Computed values

Crystal  Symmetry  Case  Functional  DOS near E_F (about ±0.4 eV) [states/eV per atom]
Au8Ag2InGa  No. 12  Immm order  HSE06 hybrid DFT  0.247